Simulation summary

Q: What does r2SCAN give for a free-standing (110) slab, 0.67 nm thick, of cubic Mo (molybdenum) (space group Im-3m) (thickness: 3 atomic layers, adsorbate: Cl (ordered, top side only), coverage: 7.1 atoms/nm²) (remark: not checked against measurements; the adsorbed atoms are so close that they probably repel and overlap)?
A: The adsorption energy per Cl atom (against ½ Cl2, negative if bound, without zero-point energy) is -2.87 eV.

Q: What does r2SCAN give for a free-standing (100) slab, 0.77 nm thick, of cubic Ir (iridium) (space group Fm-3m) (thickness: 4 atomic layers, adsorbate: Cl (ordered, top side only), coverage: 6.7 atoms/nm²) (remark: not checked against measurements)?
A: The adsorption energy per Cl atom (against ½ Cl2, negative if bound, without zero-point energy) is -2.18 eV.